Simulation summary

D022 titanium trialuminide | DFT (LDA) | formation energy -0.43 eV/atom; vs experiment: formation enthalpy -142.26 kJ/mol (298 K)
PbSnSSe in R3m | DFT (PBEsol) | Voigt–Reuss–Hill shear modulus 32.23 GPa | E_VRH 81.45 GPa | elastic tensor component C11 98.18 GPa | elastic tensor component C12 29.37 GPa | elastic tensor component C13 44.82 GPa | elastic tensor component C33 82.89 GPa
BaMgAu2Ga2 in P-3m1 | DFT (PBEsol) | formation energy -0.60 eV/atom
LiZn3 in P63/mmc | HSE12s | near-Fermi-level density of states (DOS, window half-width ≈ 0.2 eV) 0.228 states/eV per atom
ordered ZnS0.8Te0.2 in I-4m2 | DFT (LDA) | electron band mass 0.15 m_e
BaNiZnCl6 in P312 | DFT (PBEsol) | electron band mass 3.61 m_e
YCoF6 in R-3 | DFT (PBEsol) | bulk elastic modulus 7 GPa
CrCuTe4 in P2/m, +3% biaxial strain in the (100) plane, other dimensions held | DFT (LDA) | net magnetization 0.45 μB/atom